DFT results

Calculations on the reaction Ir(MeCp)* + O* → Ir(cyclo[C(CH2)CHCHCHCH])* + OH* on Ir(100) with rev-vdW-DF2 yield a C-H distance in the transition state (breaking bond) of 1.52 Å, a H-O distance in the transition state (forming bond) of 1.12 Å, a magnitude of the transition state's imaginary frequency (rigid slab) of 944 cm-1, a net Bader charge on the adsorbate in the transition state of -0.32 e and a zero-point correction to the forward barrier of -0.15 eV.